{"formula": "CuXeI", "sg": "P4/nmm, tetragonal", "xc": "DD-r²SCANH with spin-orbit coupling", "DD-r²SCANH E_g(min. direct) − E_g(fundamental) [eV]": 0.00}
{"formula": "calcite-type GaBO3", "sg": "R-3c", "xc": "r²SCAN", "net spin moment [μ_B/atom]": 0.0}
{"formula": "La2C2Te", "sg": "C2/c", "xc": "r²SCAN+rVV10", "D_calc [g/cm3]": 6.02, "cohesive energy (E_coh) [eV/atom]": 6.27, "density of states at the Fermi energy [per eV per atom]": 0.18}
{"formula": "C16 Zr₂Rh", "xc": "GGA-PBE", "net spin moment [μ_B/atom]": 0.0}